Crystal	Symmetry	System	Method	Remark	Result
cubic AuSnSb	F-43m, cubic	germanium dopant on an antimony site, site fraction 1/8	r2SCAN+SOC	-	ΔE<sub>sub</sub> 0.25 eV
monoclinic MnFeCoPd<sub>8</sub>	Cm, monoclinic	-	r2SCAN	-	net magnetization 1.08 μB per atom
hexagonal Fe<sub>6</sub>AlGe	P-6m2, hexagonal	ruthenium dopant on an iron site (site 1 of 2), site fraction 1/18	HISS	-	mean density of states in a window of roughly ±0.4 eV centred on E<sub>F</sub> 0.285 states/eV per atom; spin polarisation near the Fermi level -18.34 %; total magnetization of the cell 49.08 μB; maximum site-projected spin moment 3.079 μB
Cd6HgSe7	R3m	-	r2SCAN	-	lattice parameter a 4.344 angstrom; lattice parameter c 74.39 angstrom
orthorhombic AgCu<sub>2</sub>PS<sub>4</sub>	Pmn2<sub>1</sub>, orthorhombic	zirconium dopant on a silver site, site fraction 1/4	HSE06	-	calculated width of the largest electronic gap close to E<sub>F</sub> 0.826 eV; calculated electronic gap between occupied and empty levels 0.746 eV; total magnetization of the cell 1 μB; maximum site-projected spin moment 0.315 μB
AlB2N3	P63/mcm	-	rVV10	-	heat of formation -1.09 eV per atom
orthorhombic Ta<sub>5</sub>AlSi<sub>2</sub>	Fmmm, orthorhombic	-	PBEsol	-	mean density of states in a window of roughly ±0.4 eV centred on E<sub>F</sub> 0.294 states/eV per atom
Ti<sub>3</sub>TaNb	-	film, in (110) orientation,, thickness ≈ 10 Å, indices referred to the ordered cell, V substituted for the outermost Nb	PBEsol	-	net magnetization 0.09 μB per atom
monoclinic Pt<sub>3</sub>TeSe<sub>3</sub>S<sub>2</sub>	Cm, monoclinic	-	r2SCAN+D3(BJ)	-	mean density of states in a window of roughly ±0.4 eV centred on E<sub>F</sub> 0.198 states/eV per atom; mixing energy relative to Pt<sub>3</sub>TeS<sub>5</sub> and Pt<sub>3</sub>TeSe<sub>5</sub> in the Cm structure 7.498 meV per atom
rhombohedral Sc<sub>2</sub>PTe<sub>2</sub>	R-3m, rhombohedral	2D sheet, layer count 2	r2SCAN+D3(BJ)	doubtful	workfunction 5.68 eV
K3CoN6O12	Fm-3	neutral N vacancy, 44-atom cell	r2SCAN+rVV10	-	calculated width of the largest electronic gap close to E<sub>F</sub> 1.589 eV; calculated electronic gap between occupied and empty levels 1.589 eV
tetragonal YPt<sub>2</sub>Cu	I4/mmm, tetragonal	-	PBEsol	-	heat of formation -0.74 eV per atom
MnNi2	I41/amd	(101) surface, 10.4 Å film	PBEsol	-	workfunction 4.38 eV
RbCdInCl6	P312	(11-20) surface, 13.3 Å film	r2SCAN	-	E<sub>vac</sub> − E<sub>CBM</sub> 3.90 eV
RbSc5Te7Se	Cm	-	PBEsol	-	atomic volume 29.7 Å^3/atom
GeSiCSn	Pmm2	(100) surface, 9.0 Å film	HSE06	-	mean density of states in a window of roughly ±0.2 eV centred on E<sub>F</sub> 0.099 states/eV per atom
LiFeAl2O6	C2/m	Ru substituting for Fe, 1 in 5	r2SCAN+rVV10	not the ground state	total magnetization of the cell 15 μB; maximum site-projected spin moment 2.566 μB
tetragonal Mo<sub>3</sub>Cr	P4/mmm, tetragonal	-	LDA	doubtful	mean density of states in a window of roughly ±0.2 eV centred on E<sub>F</sub> 0.639 states/eV per atom
tetragonal Ca<sub>5</sub>Mg	P4/mmm, tetragonal	neutral interstitial oxygen, in the calcium-rich limit, using a cell of 24 atoms	HSE06	doubtful: it includes the strain energy of another functional's geometry	energy of formation -5.31 eV
trigonal SrAgCu<sub>2</sub>Sb<sub>2</sub>	P-3m1, trigonal	-	WC	doubtful: it includes the strain energy of another functional's geometry	heat of formation -0.30 eV per atom
tetragonal TaMo	I4/mmm, tetragonal	-	EAM (force field)	-	atomic volume 16.7 Å^3/atom
tetragonal Li<sub>2</sub>InAlSe<sub>4</sub>	I-42m, tetragonal	neutral antisite aluminum on the lithium sublattice, supercell size: 40 atoms	r2SCAN	-	average outward relaxation of the first-neighbor shell around the defect -0.120 angstrom; maximum host-atom displacement Δr<sub>max</sub> 0.175 angstrom
molybdenum trioxide-II	-	silver dopant on a molybdenum site, site fraction 1/8	r2SCAN+rVV10	-	lattice parameter a 3.881 angstrom; lattice parameter b 3.682 angstrom; lattice parameter c 7.226 angstrom; average bond length at the dopant site (4 nearest neighbors) 1.992 angstrom; per-atom volume change ΔV/V<sub>0</sub> 1.569 %
ε-Fe<sub>5</sub>Al<sub>8</sub>	-	-	HSE06	-	mean density of states in a window of roughly ±0.4 eV centred on E<sub>F</sub> 0.294 states/eV per atom; spin polarisation near the Fermi level -6.58 %; maximum site-projected spin moment 2.862 μB
monoclinic CdGePAs (010) surface	Cc, monoclinic	12.4 Å thick	LDA	doubtful: it includes the strain energy of another functional's geometry	surface energy per unit area 0.74 J m-2
tetragonal Ta<sub>3</sub>Mo<sub>4</sub> (001) surface	I4/mmm, tetragonal	11.2 Å thick	PET-MAD-S 1.6 (machine-learned potential)	-	surface energy per unit area 3.73 J m-2
monoclinic SrLaAgSe<sub>3</sub> (100) surface	P2<sub>1</sub>/m, monoclinic	15.3 Å thick	mBEEF	-	ionization energy 5.63 eV
orthorhombic Mg<sub>5</sub>Zn<sub>2</sub>In	Fmmm, orthorhombic	neutral antisite zinc on the indium sublattice, supercell size: 32 atoms	PBEsol	-	mean density of states in a window of roughly ±0.4 eV centred on E<sub>F</sub> 0.381 states/eV per atom
Mo2SeTe3	C2/m	sheet, 1 layer	r2SCAN+rVV10	-	heat of formation -0.32 eV per atom
tetragonal Ti<sub>2</sub>NbSn	P4/mmm, tetragonal	-	r2SCAN	-	lattice parameter a 4.434 angstrom; lattice parameter c 3.631 angstrom
Hf<sub>3</sub>PtS<sub>8</sub>	-	neutral missing sulfur atom (site 2 of 4) in a sheet, supercell size: 36 atoms	LDA	-	ionization energy 5.88 eV
tetragonal BaAl<sub>2</sub>Sn<sub>2</sub>	I4/mmm, tetragonal	-	PBEsol	-	minimum optical phonon frequency ω<sub>min</sub> at the Γ point (imaginary modes negative) 46.56 1/cm